| compound | case | functional | remark | O 1s core-level shift with respect to C-bound O in gaseous CF₃COOH [eV] |
|---|---|---|---|---|
| α-cristobalite SiO₂(101) with 4.9 Q³ silanols/nm² | O atom (in a molecule with no bond to the surface; bonded to C; accepting 2 H bonds from O) of intact adsorbed CF3COOH, adsorbate coverage of 0.61 per nm² | HSE06 ΔSCF on r2SCAN+rVV10 geometries | not checked against measurements | -0.59 |